Simulation summary

According to r2SCAN on r2SCAN+rVV10 geometries, intact adsorbed NH on a-Al₂O₃ (7.2 OH/nm²) (0.90 nm⁻² coverage) (remark: one small patch, and a learned potential made the glass; the surface is metastable, as it has a lower form; at best metastable, as a reacted form is lower; a bond of the surface opens) has a vacuum level (VL) shift due to the adsorbate, referenced to the adsorbate-free surface of 0.19 eV.

At the r2SCAN on r2SCAN+rVV10 geometries level, reacted ZnMe2 (split into CH3Zn (on Si) and CH3 (on Si)) on hydrogen-passivated Si(100)-2×1 surface with a single H on every dimer atom (0.85 nm⁻² coverage) (remark: other products may be lower) shows a vacuum level (VL) shift due to the adsorbate, referenced to the adsorbate-free surface of -0.26 eV.

According to r2SCAN on r2SCAN+rVV10 geometries, intact adsorbed CH2 on β-Si₃N₄ (0001) with surface densities of 6.0 nm⁻² for NH₂ and 6.0 nm⁻² for NH (0.67 nm⁻² coverage) (remark: at best metastable, as a reacted form is lower) has a vacuum level (VL) shift due to the adsorbate, referenced to the adsorbate-free surface of 0.56 eV.

At the r2SCAN on r2SCAN+rVV10 geometries level, the adsorbed product of the step O-H* + O-Hf(NEtMe)3* → (O)2Hf(NEtMe)2* + HNEtMe (earlier: Hf(NEtMe)4 binds at O-H and loses NEtMe as HNEtMe) on a-SiO₂ (4.1 OH/nm²) (0.69 nm⁻² coverage) (remark: one small patch, and a learned potential made the glass; the surface is metastable, as it has a lower form; the product may have lower forms) shows a vacuum level (VL) shift due to the adsorbate, referenced to the adsorbate-free surface of -0.29 eV.

At the r2SCAN on r2SCAN+rVV10 geometries level, reacted SiH4 (split into SiH3 (on O) and H (on Zr)) on clean monoclinic ZrO₂(1̄11) surface (0.75 nm⁻² coverage) (remark: other products may be lower) shows a vacuum level (VL) shift due to the adsorbate, referenced to the adsorbate-free surface of 0.33 eV.

According to r2SCAN on r2SCAN+rVV10 geometries, intact adsorbed InMe3 on bare (100) face of MgO (0.71 nm⁻² coverage) has a vacuum level (VL) shift due to the adsorbate, referenced to the adsorbate-free surface of 0.33 eV.

At the r2SCAN on r2SCAN+rVV10 geometries level, reacted AlMe3 (split into C2H6Al (on Hf and O) and CH3 (on Hf)) on clean monoclinic HfO₂(001) surface (0.95 nm⁻² coverage) (remark: the surface is metastable, as it has a lower form; other products may be lower) shows a vacuum level (VL) shift due to the adsorbate, referenced to the adsorbate-free surface of -0.13 eV.

At the r2SCAN on r2SCAN+rVV10 geometries level, intact adsorbed AlCl3 on a-InGaZnO₄ (6.9 OH/nm²) (0.86 nm⁻² coverage) (remark: one small patch, and a learned potential made the glass; the surface is metastable, as it has a lower form; a bond of the surface opens) shows a vacuum level (VL) shift due to the adsorbate, referenced to the adsorbate-free surface of 0.88 eV.

According to r2SCAN on r2SCAN+rVV10 geometries, the adsorbed product of the step N-AlEt2* + NH3 → N-AlEt(NH2)* + C2H6 (earlier: AlEt3 monomer binds at N-H and loses Et as C2H6) on AlN(101̄0) with 1 ML of NH₂ on Al and 1 ML of H on N (1 ML = one per top-layer atom of that element) (1.08 nm⁻² coverage) (remark: the product may have lower forms) has a vacuum level (VL) shift due to the adsorbate, referenced to the adsorbate-free surface of 0.09 eV.

According to r2SCAN on r2SCAN+rVV10 geometries, the adsorbed product of the step OH* + aniline → NHPh* + H2O on OH-terminated bixbyite In₂O₃(111) with a bridging OH density of 3.4 nm⁻² (0.56 nm⁻² coverage) (remark: the product may have lower forms) has a vacuum level (VL) shift due to the adsorbate, referenced to the adsorbate-free surface of 0.17 eV.

According to r2SCAN on r2SCAN+rVV10 geometries, reacted XeF2 (split into Xe (with no bond to the surface), F (on P) and F (on In)) on bare (110) face of InP (0.68 nm⁻² coverage) (remark: other products may be lower) has a vacuum level (VL) shift due to the adsorbate, referenced to the adsorbate-free surface of 0.17 eV.

At the r2SCAN on r2SCAN+rVV10 geometries level, the adsorbed product of the step HfCl4 → HfCl3* + Cl* on pristine anatase TiO₂(101) (0.86 nm⁻² coverage) (remark: the product may have lower forms) shows a vacuum level (VL) shift due to the adsorbate, referenced to the adsorbate-free surface of 0.90 eV.

According to r2SCAN on r2SCAN+rVV10 geometries, reacted SiH2Cl2 (split into ClH2Si (on As) and Cl (on Ga)) on bare (110) face of GaAs (0.74 nm⁻² coverage) (remark: other products may be lower) has a vacuum level (VL) shift due to the adsorbate, referenced to the adsorbate-free surface of 0.13 eV.

At the r2SCAN on r2SCAN+rVV10 geometries level, intact adsorbed acetic acid on bare GaN(10-10) (coverage 1.01 per nm²) (remark: at best metastable, as a reacted form is lower) shows a vacuum level (VL) shift due to the adsorbate, referenced to the adsorbate-free surface of 0.59 eV.

At the r2SCAN on r2SCAN+rVV10 geometries level, the adsorbed product of the step O-H* + Hf(NEtMe)4 → O-Hf(NEtMe)3* + HNEtMe on hydroxylated β-Ga₂O₃(010) surface with 5.8 terminal and 5.8 bridging OH groups per nm² (0.73 nm⁻² coverage) (remark: the product may have lower forms) shows a vacuum level (VL) shift due to the adsorbate, referenced to the adsorbate-free surface of 0.11 eV.

According to r2SCAN on r2SCAN+rVV10 geometries, intact adsorbed pyridine on bare Ge(100) in the p(2×2) buckled-dimer reconstruction (0.78 nm⁻² coverage) has a vacuum level (VL) shift due to the adsorbate, referenced to the adsorbate-free surface of -1.17 eV.